O/Ru(0001) at a coverage of 7.9 atoms/nm², recoil ejection of Ru from the surface, out-of-plane outward kick to Ru, recoil energy 11.2 eV, surface bonds 9 Ru-Ru and 2 Ru-O, 1.16 Å below the highest atom, 0.76 nm² cell, T 0 K, one MD run by r²SCAN molecular dynamics -> restoring force on the ruthenium atom at t = 13.16 fs 5.68 eV/Å, restoring force on the ruthenium atom at t = 24.64 fs 2.16 eV/Å, restoring force on the ruthenium atom at t = 39.64 fs 1.78 eV/Å, restoring force on the ruthenium atom at t = 53.09 fs 2.49 eV/Å, restoring force on the ruthenium atom at t = 70.82 fs 2.65 eV/Å, restoring force on the ruthenium atom at t = 91.82 fs 2.76 eV/Å
gas-phase oxidative addition of SiH₂Cl₂ to (acetylacetonato)(1,5-cyclooctadiene)rhodium, giving Rh(SiH₂Cl)(acac)(cod)Cl, acac: acetylacetonate, cod: 1,5-cyclooctadiene by ωB97M-V//ωB97X-D3(BJ) (remark: this method missed its lab check on transition metals' reaction enthalpies; a species has a lower, rearranged form) -> molar reaction enthalpy Δ_rH at T = 298 K 25.6 kJ mol⁻¹, Gibbs free energy change for the reaction at 100 °C and 1 bar 96.4 kJ mol⁻¹, Gibbs free energy change for the reaction at 200 °C and 1 bar 115.6 kJ mol⁻¹, Gibbs free energy change for the reaction at 300 °C and 1 bar 134.6 kJ mol⁻¹, Gibbs free energy change for the reaction at 400 °C and 1 bar 153.5 kJ mol⁻¹
Si(111):H (1 H per top Si), etch step (*Si)GeHCl2 + H(g) → *Si• + GeH2Cl2(g) (H• breaking the last Ge-Si back bond, from the Ge side), A_cell = 1.15 nm² by r²SCAN+rVV10 (remark: its k-points omit Γ, so the gap may be too wide) -> computed electronic gap of the starting thin slab model, counting surface states 1.43 eV, computed E_g (thin slab with surface states, after the step, any gaseous product desorbed) 1.12 eV
an extra Co atom in amorphous SiOₓ with x = 1.75, charge -1, mean over cells' lowest sites by DFT-r2SCAN (remark: this method missed its lab check; the glass is a bond-switching model) -> shortest interatomic distance from Co 1.81 Å
reaction HCOOH* → HCO* + OH* on Rh(111) precovered with 1.3 hfac per nm², 1.57 nm² cell, hfac: hexafluoroacetylacetonate by optB88-vdW//rev-vdW-DF2 (remark: not checked against measurements) -> reaction energy at infinite separation of the adsorbed species -0.05 eV
zinc-blende InP, C at the P position paired with a P-site vacancy (C_{P}–V_{P}), ground-state configuration in each charge state by DFT-HSE06 -> thermodynamic transition level ε(+2/0) relative to the valence band maximum at a hydrostatic volumetric strain of -1.5% 0.362 eV, thermodynamic transition level ε(+2/0) relative to the valence band maximum at a hydrostatic volumetric strain of +1.5% 0.577 eV, ε(+2/0) − E_VBM at -2% (001) biaxial strain, lowest-energy orientation 0.230 eV, ε(+2/0) − E_VBM at +2% (001) biaxial strain, lowest-energy orientation 0.461 eV, (+2/0) charge transition level above the VBM at -1% strain under uniaxial stress along [110], most favorable defect orientation 0.359 eV, (+2/0) charge transition level above the VBM at +1% strain under uniaxial stress along [110], most favorable defect orientation 0.468 eV
SiO2 on Si(001) (model 3), O atom (bonded to 2 Si at 1.61 to 1.62 Å with an angle of 155°; 4.2 Å from the defect's centre; 0.3 Å into the amorphous SiO2 from the interface) at a Si vacancy with added 4 H (charge 0; 3.4 Å into the Si from the interface) in a stack by HSE06 ΔSCF (remark: atoms' shifts narrowly missed their lab check; one small model of the interface) -> E_B(O 1s, with defect) − E_B(O 1s, same atom without defect) 0.03 eV
InGaZnO₄ quenched into the amorphous state at 3 K ps⁻¹, O atom (neighbours In at 2.08 Å (which has 5 O), In at 2.10 Å (4 O), In at 2.17 Å (6 O); 2.85 Å from the defect) at an O vacancy (charge 0; the missing O was bonded to 1 In, 1 Ga and 2 Zn; nearest metals Ga at 1.7 Å, Zn at 1.7 Å, In at 2.6 Å, Zn at 2.8 Å and Ga at 3.7 Å) by r²SCAN with a full core hole (remark: such values missed their lab check; a learned potential made the glass) -> O K-edge XAS onset shift vs. the same atom in the defect-free structure -1.20 eV, O K-edge absorption centroid shift relative to the same atom without the defect 0.05 eV
anatase TiO₂, Bi at the Ti position (Bi_{Ti}), charge 0, spin 1/2, about D2d symmetry, nucleus: Ti with 6 O at 1.88 to 1.99 Å, 6.19 Å from the atom with the most spin, mean of 4 alike by r²SCAN on HSE06 geometries (remark: this charge is never the stable one) -> nuclear quadrupole coupling constant C_Q of ⁴⁷Ti -10.4 MHz, net unpaired spin inside the atomic Voronoi polyhedron 0.003 electrons
NbSi₂ (P6₂22, no. 180), Au diffusing by the vacancy mechanism, replacing silicon, with a silicon-site vacancy as its partner by optB86b-vdW on r²SCAN geometries (remark: not checked against measurements; activation energies built on it missed their lab check) -> diffusion barrier along [001] 0.80 eV, upper limit on the migration energy for diffusion in all three dimensions 0.99 eV, highest saddle-point energy for solute jumps, relative to the most stable solute–vacancy pair 0.66 eV
single interstitial Mo atom in a-TiSi₂O₆, mean over the most stable site of each cell by HSE06 on r²SCAN geometries (remark: not checked against measurements; a learned potential made the glass; charge or spin leaves the guest in some cells; an electronic state is unsure) -> trap level E_t − E_v (+/0) 3.86 eV
one Co adatom on adsorbate-free wurtzite ZnO(101̄0) by HSE06//r²SCAN+rVV10 (remark: the same calculation in r2SCAN+rVV10 missed its lab check on barriers; functionals disagree on its spin) -> adatom migration barrier for hopping in the most favorable direction 0.496 eV, hopping diffusion barrier along the second easiest direction 1.335 eV
a 4-atom Co cluster on α-cristobalite SiO2(101) with 4.9 single silanols per nm², unreacted with the surface by DFT-PBEsol (remark: the same calculation in r2SCAN+rVV10 missed its lab check; may include a change of the surface itself; rests on an intact structure that is metastable against reacting with the surface; the flat form isn't level) -> heaped or upright form energy, taken relative to the flat-lying form -0.70 eV
NiGe (Pnma, no. 62), (001) facet, MnP-type structure, axes b < a < c, 17.4 Å slab, cut between atomic planes 1.00 Å apart, with Ge outermost on both sides, reconstructed in a cell of 5.31 × 6.91 Å, for the Ni atom 1.22 Å below the outermost atom by DFT-r2SCAN -> Bader charge -0.13 e, d_min(Ni-Ge) 2.353 Å
ZrSi2 (Cmcm), free-standing 4.71 nm thick (010) film, 31 atomic layers, both faces Si-terminated and cut 2.14 Å above the next Zr layer, 300 K, current along [001] by PBEsol + non-self-consistent spin-orbit coupling on rescaled r²SCAN geometries (remark: not checked against measurements) -> ballistic conductance per unit width 22.2 G₀/nm, specific ballistic conductance G_b/A 0.369 ×10¹⁵ S/m², Sharvin conductance per unit area relative to the bulk value 0.979, relative conductivity σ/σ_bulk (constant-τ approximation, same τ for both) 0.856
m-HfO₂, In at the Hf position paired with interstitial Li (In_{Hf}–Liᵢ), charge -1, spin 1/2, about C1 symmetry, nucleus: O with 4 Hf at 2.12 to 2.28 Å, 2.14 Å from the atom with the most spin by PBEsol on HSE06 geometries (remark: this charge is never the stable one) -> isotropic part of the ¹⁷O hyperfine tensor 1.08 MHz, anisotropic ¹⁷O hyperfine coupling constant b (A∥ = a + 2b) -5.83 MHz, ¹⁷O quadrupole coupling constant -0.45 MHz, net unpaired spin inside the atomic Voronoi polyhedron 0.074 electrons
aqueous-phase reaction of H₃PO₄, aided by H₃O⁺, with the silicon nitride model compound Si(NH₂)₂F-NHSiH₃ to break the Si–N bond, microsolvated by 3 additional H2O, c(preassociated etchant) = 1 mol/L, associative path by PBE0-D3(BJ)/SMD//B3LYP-D4 (remark: this method missed its lab check) -> Gibbs free energy of the fourth transition state (H transfer) relative to the separated reactants at 25 °C -77.4 kJ mol⁻¹, Gibbs energy of the sixth activated complex (Si-N cleavage) minus the summed Gibbs energies of the isolated reactants at 25 °C -78.2 kJ mol⁻¹
single interstitial Co atom in a-Y₂O₃, net charge -1, Fermi energy at midgap, cell average over ground-state sites by r²SCAN+rVV10 on r²SCAN geometries (remark: not checked against measurements; a learned potential made the glass; charge or spin leaves the guest in some cells; the glass settled further in some cells) -> E_sol vs. bulk Co 3.18 eV, insertion energy relative to an isolated Co atom -1.71 eV
reactant complex of the gas-phase abstraction Rh(EtCp)(CO)2 + Br → Rh(cyclo[C(CHCH3)CHCHCHCH])(CO)2 + HBr, 2S+1 = 2 by r²SCAN-D4//ωB97X-D3(BJ) (remark: not checked against measurements) -> relative enthalpy at 298 K (vs. separated reactants) -118.4 kJ mol⁻¹
periclase (MgO), Au at the Mg position (Au_{Mg}), overall spin moment 0 μB when the defect charge is +3, 1 μB when it is +2 by DD-r²SCAN + one-dimensional multiphonon theory with HSE06 coupling (remark: other routes probably dominate; the repulsion is overstated; such values missed their lab check badly, and real capture can be far faster) -> hole trapping cross-section at 300 K, direct multiphonon mechanism, trap charge +2 before capture 5.9e-24 cm²
bare tetragonal SrTiO3(001), SrO-ended, ordered monolayer of the alcohol C8H18O (R-OH → RO* + H*, R = octyl, H* on a surface anion), surface density 4.95 molecules per nm², 3 in each cell by rev-vdW-DF2 (remark: this kind of calculation missed its lab check; such changes were mostly too negative) -> coating-induced work function change Δφ from the vacuum level shift under flat-band conditions 1.86 eV
gaseous GeMe3(SiCl3), name: trimethyl(trichlorosilyl)germane by binary-encounter-Bethe (BEB) theory on G0W0 levels//ωB97X-D3(BJ) (remark: not checked against measurements) -> σ_ion (total, electron impact, 10 eV) 0.0135 Å², σ_ion (total, electron impact, 12 eV) 0.626 Å², σ_ion (total, electron impact, 15 eV) 3.55 Å², σ_ion (total, electron impact, 20 eV) 10.1 Å², σ_ion (total, electron impact, 30 eV) 18.9 Å², σ_ion (total, electron impact, 50 eV) 25.4 Å²
diamond-cubic Ge (Fd-3m), W on Ge's site, at the measured lattice, charge -1, spin 1/2, about D2d symmetry, nucleus: Ge with 4 Ge at 2.45 Å, 6.18 Å from the atom with the most spin, mean of 8 alike by r²SCAN on HSE06 geometries -> net unpaired spin inside the atomic Voronoi polyhedron -0.001 electrons
SiHCl₃(a) → SiCl₃(a) + H(a) on Si-terminated NiSi₂(111) predosed to a coverage of 8.7 Cl atoms/nm², slab cell with a surface area of 1.15 nm² by harmonic transition-state theory on optB88-vdW//rev-vdW-DF2 (remark: the same calculation in rev-vdW-DF2 missed its lab check on clean surfaces' barriers; the surface itself rearranges; the barrier may be too high, as the path starts above the reactants' lowest state; the layer rearranges into a higher form than its reference, and a lower one may exist; may be too fast, as any rise to the separated fragments isn't counted) -> log10(k_f/s⁻¹) at 200 °C -15.3, log10(k_f/s⁻¹) at 300 °C -10.4, log10(k_f/s⁻¹) at 400 °C -6.9